ordered MoAs0.4P0.6 in P-6m2, hexagonal
functional: PBEsol
formation energy: -0.58 eV atom⁻¹

LaSbS2F2 in Pmn21, orthorhombic
functional: HSE06+D3(BJ)
formation energy: -2.34 eV atom⁻¹

ScInN2 in I41/amd
functional: MVS
theoretical E_gap: 2.34 eV

LaRu2P2 in I4/mmm, tetragonal
functional: WC
density of states within about 0.2 eV of the Fermi energy: 0.560 states/eV per atom

Sc2CoIn in P4/mmm, tetragonal, -0.5% equibiaxial strain in (100)
functional: HISS
density of states within about 0.2 eV of the Fermi energy: 0.329 states/eV per atom
spin polarization near the Fermi level: 5.84 %
largest atomic spin magnetic moment: 1.845 μ_B
E_strain: 0.197 meV per atom
average in-plane stress (tensile positive): -0.499 GPa

TlCdRhCl6 in P312, trigonal
functional: rMS-RPBEl
formation energy: -0.80 eV atom⁻¹

BiPSe2I2 in Pm, monoclinic
functional: r²SCAN+D3(BJ)
harmonic mean of the directional hole effective masses: 0.836 m0

NbTiSi in I4/mmm
functional: PET-MAD-S 1.6 (machine-learned potential)
remark: without LO-TO splitting
ω_max(Γ): 397 cm⁻¹

W3VCN in Imm2, orthorhombic, +1.5% equibiaxial strain in (010)
functional: r2SCAN
remark: without LO-TO splitting
ω_max(Γ): 698 cm⁻¹

Ti2CuIn in P4/mmm, tetragonal
functional: PBEsol
formation energy: -0.12 eV atom⁻¹

Sb2CrO2Se3 in I4/mmm, tetragonal
functional: HSE06
mean atomic volume: 17.7 A^3/atom

Ca2NiPdIn4 in Amm2, orthorhombic
functional: v2-sregTM
density of states within about 0.2 eV of the Fermi energy: 0.425 states/eV per atom

Cu3S2 in R32, rhombohedral
functional: vdW-DF3-opt2
mean atomic volume: 14.9 A^3/atom

AgCu2 in P63/mmc, hexagonal
functional: MACE-MPA-0 (machine-learned potential)
mean atomic volume: 14.3 A^3/atom

TiSi4C5 in Imm2, orthorhombic
functional: GFN1-xTB (tight binding)
remark: doubtful
harmonic mean of the directional hole effective masses: 1.594 m0

cubic perovskite PbMoO3
functional: PBEsol
density of states within about 0.4 eV of the Fermi energy: 0.452 states/eV per atom
maximum phonon frequency at Γ (simulation cell): 679.5 cm⁻¹